Q: What does PBE0-D4//rev-vdW-DF2 give for gaseous CuC7H12N3 in the saturated vapor over solid Cu2(C7H12N3)2 (C7H12N3 has SMILES C1CN=C2[N-]CCCN2C1) (molecular crystal, space group P21/c, 2 formula units per primitive cell) (remark: the same calculation in rev-vdW-DF2 missed its lab check on differences between like compounds; melting and decomposition are ignored; this method overstates metal-organics' vapor pressures, on average over tenfold; a very soft mode may overstate the entropy and pressure)?
A: The mole fraction x at the 1 Torr vapor-pressure temperature is 2.2e-14.

Q: What does r2SCAN give for interstitial aluminum in GaP (in the lowest form on its migration path) (remark: not checked against measurements)?
A: The relaxation volume in charge state +3 with the Fermi level at the valence band maximum is 22.9 Å^3 and the relaxation volume (charge state +3, electron reservoir at the CBM) is 13.7 Å^3.

Task: estimate the PBEsol on HSE06 geometries result for a Si dangling bond (backed by two Si and one O) (charge 0; spin moment 1 μB; 0.6 Å into the Si from the Si/SiO2 interface at the channel's lower face; nearest its centre are Si at 0.0 Å, O at 1.6 Å and Si at 2.3 Å) in a stack of HfO2/SiO2 on Si(001) (model 2) (remark: atoms' shifts narrowly missed their lab check; one small model of the interface).
Answer: defect-induced Si 2p core-level binding-energy shift without final-state effects, for an individual atom 3.8 Å from the defect centre 0.00 eV, defect-induced O 1s core-level binding-energy shift without final-state effects, for an individual atom 3.8 Å from the defect centre 0.00 eV, change in Si 2p binding energy on introducing the defect (initial-state model, 3-atom average at 3.9 Å from the defect centre) 0.00 eV, defect-induced O 1s core-level binding-energy shift without final-state effects, for an individual atom 3.9 Å from the defect centre 0.01 eV, defect-induced O 1s core-level binding-energy shift without final-state effects, for an individual atom 4.0 Å from the defect centre 0.00 eV and defect-induced O 1s core-level binding-energy shift without final-state effects, for an individual atom 4.2 Å from the defect centre 0.02 eV

Q: What does CCSD(T)//ωB97X-D3(BJ) give for the gas-phase electron-impact dissociative ionization e + InH(OH) → In(OH)⁺ + H + 2e (remark: not checked against measurements)?
A: The reaction threshold energy from thermochemistry at 0 K is 9.98 eV.